First-principles data

We ran r2SCAN+rVV10 on r2SCAN geometries on an interstitial In in organosilicate glass (SiCOH), CH3/Si = 1/3 (charge state q = 0, lowest-energy site per supercell, averaged over supercells) (remark: not checked against measurements; the glass is a bond-switching model) and found that its dissolution energy relative to bulk In is 2.05 eV and its dissolution energy with respect to a free In atom is -0.59 eV.

We ran r2SCAN on the F dopant at the O site of amorphous Ga-Zn-O with cation ratio Ga:Zn = 1:5 (O site, d(Ga–O) = 1.80, 1.82 Å and d(Zn–O) = 1.96 Å in the defect-free cell) (remark: a learned potential made the glass; not checked against measurements; one site in one model; the ion has left its site, so it's more like an interstitial near a neutral vacancy; a lower form of another sort isn't counted) and found that its transition level (+1/-1) below E_c is -0.33 eV.